Computed values

PBEsol on HSE06 geometries predicts that Mg on Si's site in 4H-SiC (space group P63mc) (4H polytype, charge -1, spin 1/2, on the quasi-cubic site of Si, about Cs symmetry, nucleus: C with 3 Si at 1.85 to 1.86 Å and 1 Mg at 2.18 Å, with the most spin) (remark: a mean over unlike nuclei or directions) has an isotropic ¹³C hyperfine coupling a of 25.3 MHz, an axial ¹³C hyperfine coupling b (A∥ = a + 2b) of 33.8 MHz and a net spin on the atom (in its Voronoi cell) of 0.363 electrons.